Simulation summary

1. monoclinic HfO2(010) between Mo(110) electrodes with 5.6 more O per nm², Mg on Hf's site (3.2 Å into the monoclinic HfO2(010) from the electrode's outer plane; nearest its centre are Mg at 0.0 Å, O at 2.0 Å and O at 2.0 Å) in a stack: PBEsol on r2SCAN geometries (remark: atoms' shifts narrowly missed their lab check; one small model of the interface) defect-induced initial-state ΔEB(Hf 4f) for one atom at a distance of 3.5 Å from the defect center -0.23 eV, defect-induced initial-state ΔEB(O 1s) for one atom at a distance of 3.6 Å from the defect center -0.12 eV, defect-induced initial-state ΔEB(Mo 3d) for one atom at a distance of 3.6 Å from the defect center 0.06 eV
2. HF-mediated Si–O bond scission in the SiO2 model cluster Si(OH)2F-OSiH3 in water, 4 further explicit waters, etchant at 1 mol/L, an alternative to the lowest path found, associative path: r2SCAN-D4/SMD//B3LYP-D4 (remark: this method missed its lab check) activation free energy at 25 °C (largest rise from the reactants or any earlier minimum) 41.1 kJ mol⁻¹
3. amorphous oxide with a metal composition of In:Ga:Zn = 5:1:6, Zn atom (bonded to 4 O; 3.34 Å from the defect) at an O vacancy (charge 0; the missing O was bonded to 1 In and 2 Zn; nearest metals In at 1.3 Å, Zn at 1.7 Å, Zn at 2.7 Å, Zn at 2.8 Å and Zn at 3.2 Å): DFT (r2SCAN) (remark: such values missed their lab check; a learned potential made the glass; includes a lasting rearrangement of the glass) electric quadrupole interaction constant C_Q(⁶⁷Zn) 31.7 MHz, EFG asymmetry parameter η 0.28
4. the reaction Al(C2H5)2I* → Al(C2H5)2* + I* on Al/Cu-terminated θ-CuAl2(101): harmonic transition-state theory on optB88-vdW//rev-vdW-DF2 (remark: the same calculation in rev-vdW-DF2 missed its lab check on barriers; no saddle was found on the path) log10 of the site-normalized backward rate constant in s⁻¹ at unit coverages, 300 °C 13.1, log10 of the reactive uptake coefficient per gas-surface collision at T = 300 °C 0.0
5. amorphous Ga-Zn-O with Ga:Zn = 5:1, O atom (bonded to 4 Ga; 3.18 Å from the defect) at an O vacancy (charge 0; the missing O was bonded to 3 Ga and 1 Zn; nearest metals Ga at 1.6 Å, Ga at 1.8 Å, Ga at 2.1 Å, Zn at 2.7 Å and Ga at 3.5 Å): LAK on r2SCAN geometries (remark: such values missed their lab check; a learned potential made the glass) C_Q(¹⁷O) 1.05 MHz
6. Cd-Te hydrolysis step in acidic wet etching of CdTe (modeled by the Cd(OH)(H2O)2-TeH cluster) with aqueous H3O⁺, 3 further explicit waters, etchant at 1 mol/L, hydrolysis: ωB97M-V/SMD//B3LYP-D4 (remark: this method missed its lab check; a structure keeps a stray imaginary mode; includes the metal's uptake of water; the metal may hold too few waters) electronic energy ΔE of the prereaction complex referenced to the free reactants -138.2 kJ mol⁻¹, electronic energy of the transition state relative to the separated reactants (Cd-O forms and Cd-Te breaks) -73.6 kJ/mol, relative electronic energy of the product complex (separated reactants set to zero) -80.3 kJ mol⁻¹
7. AlTi [P4/mmm], freestanding [110]-oriented nanowire, 1.71 nm in diameter,, indices of the four-atom cell, 40 atoms per repeat, as Al20Ti20, 300 K, current along the wire: DFT (r2SCAN) (remark: not checked against measurements; magnetic here, unlike the bulk, perhaps spuriously) G_ball 11.6 G₀, area-specific ballistic conductance G_bal/A 0.392 ×10¹⁵ S/m², bulk-normalized ballistic conductance per area 0.467, conductivity normalised by its bulk value at the same constant τ 0.305, relative contribution of the majority spin channel to the total ballistic conductance 50 %
8. antipolar orthorhombic (Pbca) Hf0.5Zr0.5O2 with Ba on 3.12% of the cation sites and compensating vacancies on 1.56% of the O sites, clamped to the polar phase's (111) plane at -2% biaxial strain, in its own lowest orientation, one quasi-random Zr16Hf15BaO63 cell: r2SCAN+rVV10 (remark: not checked against measurements) energy difference from the polar Pca2_1 film, E − E_film(Pca2_1) -29.7 meV per formula unit
9. rutile O2Sn [P4_2/mnm], Cu(i) center, charge +2, 1 unpaired electron, no free-carrier scattering, averaged over directions: HSE06 (partly with r2SCAN force constants) + T-matrix and Boltzmann transport (remark: the same calculation in r2SCAN missed its lab check on dopants that give free carriers; the defect's scattering is probably a little low; leaves out scattering by the defect's spin or reorientation) κ_lat(300 K) at a defect concentration of 1×10¹⁷ cm⁻³ 47.7 W/m-K, 300 K lattice thermal conductivity at a defect density of 1E18 cm-3 47.3 W/m-K, phonon thermal conductivity at 300 K and a defect density of 1 × 10¹⁹ cm⁻³ 44.2 W/m-K, κ_latt(300 K) at a defect concentration of 1×10²⁰ cm⁻³ 29.8 W/m-K, phonon heat conductivity for 1 × 10²¹ defects per cubic centimeter at 300 K 12.0 W/m-K
10. hydroxylated (0001) surface of hexagonal La2O3 with 10.0 OH groups per nm², O atom (in C2H3O2; bonded to C, and to La of the surface; accepting an H bond from O) of the adsorbed product of the step OH* + AcOH → OAc* + H2O, coverage 0.83 per nm²: r2SCAN ΔSCF on r2SCAN+rVV10 geometries (remark: its lab check passed, but had no case like this; one of several forms of this termination; the surface is metastable, as it has a lower form; the substrate's O line converged slowly; the product may have lower forms; a little less sure, as it converged slowly) binding energy offset of the oxygen 1s photoemission peak from the substrate's own peak 3.62 eV, O 1s XPS shift due to final-state effects, measured from the substrate's own peak 1.51 eV
11. zinc-blende GaP [F-43m], Cr on Ga's site, charge 0, spin 3/2, about C3v symmetry, nucleus: Ga with 4 P at 2.35 to 2.36 Å, 3.81 Å from the atom with the most spin, mean of 3 alike: r2SCAN on HSE06 geometries site spin magnetisation (Voronoi-cell integration) 0.006 electrons
12. (01-12) surface of α-AlF3 at its hexacoordinate site, reaction Al(C2H5)* + F* + Zn(C2H5)2(g) → Al(C2H5)2* + ZnF(C2H5)(g) at a top Al atom (originally bonded to 6 F), 1.92 nm² cell: rev-vdW-DF2//r2SCAN+rVV10 (remark: not checked against measurements; a state may be metastable) ligand-uptake reaction energy 2.03 eV
13. one Au atom adsorbed on the Ag(111) slab with an applied equibiaxial tensile strain of 3%: r2SCAN+rVV10 shortest adatom–Ag bond length at the saddle point of the hop with the lowest activation energy 2.63 angstrom, height h at the TS of the most favorable hop, above the top atom of the clean surface 1.95 angstrom, q_Bader at the saddle point of the easiest hop -0.34 e, absolute Hirshfeld spin moment of the adatom at the saddle point of the easiest hop 0.00 μB
14. M-phase (P21/c) Hf0.5Zr0.5O2 (001) film with 6 layers of metal ions and vacuum on both sides, Hf and Zr in alternate planes, 2×1 cell, bare, doped with 1 Y for Hf and 1 interstitial H per 53 Å² cell, dopants in the outermost cation layer at the face with the lower vacuum level before doping: PBEsol on r2SCAN+rVV10 geometries (remark: the same calculation in r2SCAN+rVV10 missed its lab check) segregation energy relative to the middle of the film (negative = favorable) -1.642 eV per Y
15. decomposition of adsorbed RhCl(CO) to adsorbed RhCl and adsorbed CO on Rh(211) with 15.0 preadsorbed O atoms per nm², 1.07 nm² cell: r2SCAN+rVV10//rev-vdW-DF2 (remark: the same calculation in rev-vdW-DF2 missed its lab check on clean surfaces' barriers; the search may have missed a lower arrangement of the layer; the slab's lower magnetic state isn't used; it binds differently on the clean surface) TS energy shift, covered minus clean surface, gas-referenced 3.97 eV
16. β-ZrF4(100) with one extra ZrF4 unit, reaction ZrBr* + F* + SiBr4(g) → ZrBr2* + SiFBr3(g) at the added Zr atom (originally bonded to 6 F), 1.54 nm² cell: ωB97M-V//r2SCAN+rVV10 (remark: not checked against measurements) ligand-uptake reaction energy -0.30 eV
17. Si3H8 adsorbed on Ni-terminated δ-Ni2Si(100) (axes b < a < c) precovered with 2.9 PF3 per nm², 1.05 nm² cell: r2SCAN+rVV10//rev-vdW-DF2 (remark: the same calculation in rev-vdW-DF2 missed its lab check on clean surfaces; the layer rearranges into a higher form than its reference, and a lower one may exist; an adsorbate has partly split; it may split as it lands) Ead (negative = bound) -3.42 eV, change in adsorption energy relative to the clean surface (positive = weaker binding) 0.52 eV
18. 2×1-reconstructed Si0.5Ge0.5(100) with one H on each dimer atom, modified by H-to-Cl replacement at 3.3 per nm², recoil ejection of SiCl from the surface, kick along the outward normal to the group SiCl as a whole, which has 2 Si-Si and 1 Si-Ge bonds to the surface and whose Si lies 2.00 Å below the highest atom, 1.22 nm² cell at 0 K, one trajectory after a recoil of 9.558 eV: r2SCAN molecular dynamics net spin moment inside the atomic spheres of the SiCl at 108.08 fs 0.17 μB, net spin moment inside the atomic spheres of the SiCl at 134.48 fs 0.26 μB
19. initially unpassivated iridium (100) surface with iodine adsorbed to an areal density of 0.9 atoms/nm², reaction I(g) → I(surface), 1.18 nm² cell: rev-vdW-DF2//r2SCAN+rVV10 (remark: r2SCAN+rVV10 missed its lab check) average reaction energy from zero to this coverage -3.55 eV
20. p(2×2)-O/Pt(111) (0.25 ML, fcc hollow), C atom (in C2H3O; bonded to 3 H and C) of reacted acetic acid (split into C2H3O (on O and Pt) and OH (on Pt)), coverage 0.94 per nm²: r2SCAN on r2SCAN+rVV10 geometries (remark: other products may be lower) net Bader charge of the carbon atom in the ground state -0.01 e, net Bader charge of the core-ionized carbon atom, core-hole charge included -1.09 e, Bader electrons gained by the adsorbate upon core-hole creation (overestimates the charge transfer) 0.51
21. GaInO4Zn [P2/m], Zn(Ga)–v(Ga) center, with its cations ordered, net spin 1 μB at charge -1 and 0 μB at charge -2: DD-r2SCAN + one-dimensional multiphonon theory with HSE06 coupling (remark: one charge is never the lowest (negative U); the spin is unsure; the pair isn't bound at some charges; one vibration describes it poorly; such values missed their lab check badly, and real capture can be far faster) electron capture cross-section σn at 300 K via direct multiphonon emission, defect charge q = -1 before capture 1e-17 cm²
22. TiCl4 adsorbed on Al-terminated Al3Ti(110) precovered with 5.7 C2H5 per nm², 1.4 nm² cell: RPBE//rev-vdW-DF2 (remark: the same calculation in rev-vdW-DF2 missed its lab check on clean surfaces) Ead (negative = bound) 0.27 eV
23. SiH3–H bond-breaking step SiH4* → SiH3* + H* on Si-terminated CoSi2(111) with 1.8 PF3 nm⁻² preadsorbed, 1.12 nm² cell: harmonic transition-state theory on optB88-vdW//rev-vdW-DF2 (remark: the same calculation in rev-vdW-DF2 missed its lab check on clean surfaces' barriers) log10(k1/s⁻¹), forward step, T = 200 °C 6.0, log10(k1/s⁻¹), forward step, T = 300 °C 7.0, log10(k1/s⁻¹), forward step, T = 400 °C 7.8, log10 of the site-normalized backward rate constant in s⁻¹ at unit coverages, 300 °C 3.1, log10 of the unblocked reaction probability per gas-surface encounter at 300 °C (no blocking by the layer) -4.0
24. β-Si3N4(10-10) (NH2: 4.5 nm⁻², NH: 4.5 nm⁻²), etch step (*N)2Si(OH)2 + H2O(g) + H2O(g) → (*N)Si(OH)3 + *NH + H2O(g) (H2O breaking the Si-N back bond, with a second H2O as the proton's relay; once the site has reacted with 1 H2O), 1.32 nm² cell: transition-state theory on HSE06-D3(BJ)//r2SCAN+rVV10 with a ωB97M-V cluster correction (remark: r2SCAN+rVV10 missed its lab check on barriers) log base 10 of the per-second reaction rate constant of the adsorbed species at 25 °C -34.6, log base 10 of the per-second reaction rate constant of the adsorbed species at 250 °C -15.0, log base 10 of the per-second reaction rate constant of the adsorbed species at 600 °C -4.6
25. dissociation of adsorbed CH3C(C)CH2 into CH3C(C)CH* and H* on Si-terminated Mo5Si3(110): RPBE//rev-vdW-DF2 forward activation barrier from the adsorbed reactant 1.18 eV
26. C replacing O near the interface of an amorphous SiO2 layer on amorphous InGaZnO4, 4.0 Å into the amorphous InGaZnO4 from interface 1: HISS (remark: one site in one model; a metastable level in HSE06; the glass itself may hold the carrier; includes a wider rearrangement of the stack; an unsure charge correction; the same calculation in HSE06 missed its lab check) +5/+4 CTL referenced to the VBM of amorphous InGaZnO4 0.75 eV
27. clean Mo(110), band of the C-H stretch of CH3 bonded to N (the lower in wavenumber of 2 such; 2 modes per cell) at the reacting site before the step NMe2* → MeN=CH2* + H* (earlier: NMe2 is adsorbed alone), 1.1 nm² cell: DFT (PBEsol) (remark: such values missed their lab check in r2SCAN+rVV10) ω_harm (intensity-weighted mean) 2746 cm^-1
28. short-circuited Ru(0001)/Hf0.5Zr0.5O2(111)/Ru(0001) capacitor with a polar Pca2_1 film, 6 cation planes thick, ordered alloy, hcp Ru strained to fit the film, abrupt single-domain model, polarization counted from cubic fluorite, with Zn in place of all the outermost cations and 1 O removed for each outermost cation at its top interface, polarized away from the top interface: RPBE on r2SCAN+rVV10 geometries (remark: the same calculation in HSE06 missed its lab check) Schottky barrier for electrons ΦBn (P away from the contact) 2.68 eV, electron Schottky barrier height with polarization pointing toward the interface 1.76 eV, Φp (P pointing away from the interface) 1.44 eV, p-type SBH (polarization into the interface) 2.35 eV
29. dissociative attachment process e + FeBr(CO)3 → Br + Fe(CO)3⁻ in the gas phase: CCSD(T)//ωB97X-D3(BJ) (remark: not checked against measurements; some of this molecule's thresholds have a large triples correction; a ground state's spin is unsure; spin-contaminated) thermochemical threshold at 0 K 1.36 eV
30. Si-O scission by HF with HCl (aqueous, SiO2 modeled as the cluster Si(OSiH3)3-OSiH3), 3 further explicit waters, etchant at 1 mol/L, its parts already together, associative path: ωB97M-V/SMD//B3LYP-D4 (remark: this method missed its lab check) electronic part (gas phase) of the Gibbs activation barrier at 25 °C -17.8 kJ mol⁻¹, implicit-solvent correction to the activation free energy at 25 °C 6.2 kJ mol⁻¹, zero-point correction to the Gibbs free energy barrier at 25 °C 12.4 kJ mol⁻¹, thermal enthalpy contribution to ΔG‡ at 25 °C -3.7 kJ mol⁻¹, entropy term (-TΔS) of the free energy barrier at 25 °C 70.3 kJ mol⁻¹
31. the reactant complex of the gas-phase oxygen transfer Rh(EtCp) + N2O → RhO(EtCp) + N2, triplet: ωB97M-V//ωB97X-D3(BJ) (remark: not checked against measurements) enthalpy change from the free reactants at 298 K -60.8 kJ mol⁻¹
32. amorphous oxide with a metal composition of In:Ga:Zn = 4:2:3, In atom (bonded to 4 O; 3.45 Å from the defect) at an O vacancy (charge +2; the missing O was bonded to 2 In, 1 Ga and 1 Zn; nearest metals In at 2.1 Å, Zn at 2.3 Å, Ga at 2.5 Å, In at 2.7 Å and In at 3.4 Å): DFT (r2SCAN) (remark: not checked against measurements; a learned potential made the glass; without the cell's charged background, about 0.2 eV higher per unit of positive charge; with the core hole its sign may differ) initial-state indium 1s core-electron binding energy minus its mean value in the film without defects 0.56 eV, change in the atom's initial-state In 1s binding energy on introducing the defect 0.25 eV